First-principles data

| formula | case | theory | remark | height of the iodine atom over the uppermost atoms of the pristine surface [angstrom] | off-center displacement of I [angstrom] | distance from the iodine atom to its nearest nickel neighbor [angstrom] | distance from the iodine atom to its nearest silicon neighbor [angstrom] | net Bader charge of I [e] | Δr_max (host atoms) [angstrom] |
|---|---|---|---|---|---|---|---|---|---|
| single I-for-Ni substitution 3.3 Å under the mixed Ni–Si termination of NiSi(010) | indexed with b < a < c | rev-vdW-DF2 | metastable, as a structure with a displaced host atom lies over 1 eV lower | -2.96 | 0.63 | 2.42 | 2.62 | -0.27 | 1.03 |